Calculated properties

At the r²SCAN level, Nb$_5$VMo$_6$ (Immm) shows an electrons per atom (filled shells, Nb 4d) of 4.2, a band centre from the Fermi level (filled shells, Nb 4d) of -2.15 eV, an electrons per atom (filled shells, V 3d) of 3.8, a band centre from the Fermi level (filled shells, V 3d) of -1.46 eV, an electrons per atom (filled shells, Mo 4d) of 5.3 and a band centre from the Fermi level (filled shells, Mo 4d) of -2.03 eV.